Calculated properties

Q: What does r²SCAN+rVV10 give for a top Mn atom (originally bonded to 5 Cl) carrying 1 OCH3 (the surface has 1 Cl fewer) on MnCl$_2$(10$\bar{1}$4) facet (1.58 nm² cell)?
A: The Bader charge of the Mn atom is 1.43 e, the total Bader charge of the ligands is -0.73 e, the outward displacement of the Mn atom is -0.07 Å, the length of the Mn atom's shortest bond to the surface is 2.41 Å and the number of the Mn atom's remaining bonds to the surface is 4.